Crystal, Symmetry, Case, Method, Remark, ΔEf [eV per atom]
SrNbO3, P4/mbm, -, mBEEF, doubtful: it includes the strain energy of another functional's geometry, -3.1
SrAg2Cu, R3m, -, MACE-MPA-0 (machine-learned potential), -, -0.1
ScTi, P-6m2, 3 + 3 superlattice, PBEsol, -, 0.1
Pt3GeSe4Te4, Cm, -, r²SCAN-L, doubtful: it includes the strain energy of another functional's geometry, -0.3
BaZn, Cmcm, -, LDA, doubtful: it includes the strain energy of another functional's geometry, -0.1
Sc2SnAs, R-3m, -, HSE06, -, -1.1
cubic Zr2C, -, -, r²SCAN+SOC, -, -0.8
TiZrGe, Ima2, -, MS0, doubtful: it includes the strain energy of another functional's geometry, -0.7
Nb2Pt, I4/mcm, -, r²SCAN+rVV10, -, -0.4
YCoC2, Amm2, -, LDA, -, -0.5
Au3PSe4, Pmn2_1, -, vdW-DF3-opt1, doubtful: it includes the strain energy of another functional's geometry, 0.1
NbZn2Ga, P4/mmm, -, optB86b-vdW, -, -0.3